- Re single atom on freestanding 1H-MoS2 (monolayer) with a 21.8° tilt grain boundary of 5-7 dislocation cores and S-S bonds: rev-vdW-DF2 on r2SCAN+rVV10 geometries (remark: the same calculation in r2SCAN+rVV10 missed its lab check) ΔE_min (ref. adatom on pristine sheet) -6.24 eV